DFT results

crystal  system  method  remark  result
4H-silicon carbide  pair made of a phosphorus-for-silicon substitution and the hydrogen interstitial, 4H polytype, charge +1, spin 1/2, on the hexagonal site of Si, about C3v symmetry, nucleus: C with 4 Si at 1.86 to 1.89 Å, 4.36 Å from the atom with the most spin, mean of 3 alike  r2SCAN on HSE06 geometries  this charge is never the stable one  spin density integrated over the atom's Voronoi cell 0.022 electrons
gas-phase reaction CH3N(CH3)CCH → CH3NCCH + CH3  -  r2SCAN+rVV10//PBE0-D3(BJ)  -  reaction enthalpy at 298 K 234.1 kJ/mol
N<sub>2</sub>H<sub>4</sub> adsorbed on the Ru(0001) surface with 1.9 preadsorbed Cp ligands per nm²  1.59 nm² cell  r2SCAN+rVV10//rev-vdW-DF2  the same calculation in rev-vdW-DF2 missed its lab check on clean surfaces; the clean surface's cell may differ in width  change in adsorption energy relative to the clean surface (positive = weaker binding) 0.45 eV
loss of one H atom from adsorbed C<sub>2</sub>H<sub>2</sub> to the Rh(111) surface, leaving CHC* and H*  -  r2SCAN+rVV10//rev-vdW-DF2  not checked against measurements; the slab's lower magnetic state isn't used  surface reaction energy ΔE, each adsorbate in its own cell 0.17 eV
gaseous Ga(SH)3  name: tris(sulfanyl)gallium  binary-encounter-Bethe (BEB) theory on Hartree-Fock orbitals with an ωB97M-V threshold  not checked against measurements  σ<sub>ion</sub> (total, electron impact, 70 eV) 14.3 Å²; σ<sub>ion</sub> (total, electron impact, 100 eV) 13.5 Å²; σ<sub>ion</sub> (total, electron impact, 200 eV) 10.3 Å²; σ<sub>ion</sub> (total, electron impact, 500 eV) 6.00 Å²; σ<sub>ion</sub> (total, electron impact, 1000 eV) 3.66 Å²
Br atom elimination from IrOBr upon gas-phase electron capture to leave the IrO⁻ anion  -  r2SCAN-D4//ωB97X-D3(BJ)  not checked against measurements  minimum energy thermochemically required for the reaction at 0 K 1.55 eV
a-SiO<sub>2</sub> with an OH site density of 4.1 sites/nm²  reaction [C4H10O2Si]H* + Hf(NMe2)4 → [C4H10O2Si]Hf(NMe2)3* + HNMe2 (Hf(NMe2)4 = tetrakis(dimethylamido)hafnium) at a full inhibitor layer of butyltrihydroxysilane (bound by Si(nBu)(OH)3 + H* → SiC4H11O2* + H2O; 2.8 per nm²), less one molecule per cell,, 1.45 nm² cell, gas at 10 Pa  transition-state theory on HSE06-D3(BJ)//r2SCAN+rVV10  not checked against measurements; from a constrained structure, not a true saddle; one patch of a glass that a learned potential made; the slab has a lower form; with estimated vibrations  base-10 logarithm of the unimolecular rate constant from the adsorbed state in s⁻¹ at 250 °C 12.9
germanium (Ge)  vanadium interstitial, net spin 3 μB at charge +2 and 4 μB at charge +1  DD-r2SCAN  such barriers missed their lab check, and real ones can be far lower  classical barrier for hole capture at charge state +1 (configuration-coordinate diagram) 1.39 eV; Marcus barrier height for hole trapping at the defect with charge +1 1.29 eV
SrTiO<sub>3</sub> (perovskite, 4 f.u. cell, 1 Ba in place of Sr)  (001) film clamped to the lattice of SrRuO3, space group Pm  HSE06 on r2SCAN+rVV10 geometries  not checked against measurements; for one orientation of the dopants  calculated bandgap energy 3.40 eV
SiO2 on Si(001) under 1.5% biaxial compression  Si dangling bond (backed by three Si, a centre of the Pb family) near the interface, 0.9 Å into the Si from interface 1  DFT-HSE06  one site in one model; one charge is only metastable; this method failed its lab check  energy of the +1/0 charge transition level above the valence-band maximum of silicon -0.09 eV; (+1/0) charge transition level below the CBM of Si 1.03 eV; thermodynamic charge-state transition energy (+1/0) measured from the valence band top of amorphous SiO<sub>2</sub> 3.46 eV; trap depth below the conduction band of amorphous SiO<sub>2</sub>, +1/0 transition 4.02 eV
near-interfacial V_O in an amorphous HfO<sub>2</sub>/In<sub>3</sub>GaZn<sub>2</sub>O<sub>8</sub> bilayer, both layers amorphous  5.5 Å into the amorphous HfO2 from interface 2, at a site bonded to 3 Hf  DFT-HSE06  one site in one model; one charge is only metastable; not converged with the cell's size; a lower structure may be missing; this method missed its lab check; includes rebonding  configuration coordinate displacement ΔQ for the +2/0 transition 19.3 amu^½ Å
bare TiN(100) surface  reaction Mo(NtBu)2(NMe2)2 → Mo(NtBu)2(NMe2)* + NMe2* (Mo(NtBu)2(NMe2)2 = bis(tert-butylimido)bis(dimethylamido)molybdenum) at a full inhibitor layer of acetylacetone (enol) (bound by Hacac → C5H7O2* + ½ H2; 3.4 per nm²), 1.78 nm² cell, gas at 10 Pa  transition-state theory on r2SCAN+rVV10  not checked against measurements; from a constrained structure, not a true saddle; its electronic state is in doubt; with estimated vibrations  Arrhenius activation energy of the reaction from the adsorbed state at 250 °C 4.01 eV; log10 of the frequency factor for reaction of the adsorbed molecule in s⁻¹ at 250 °C 8.6; base-10 logarithm of the unimolecular rate constant from the adsorbed state in s⁻¹ at 250 °C -30.1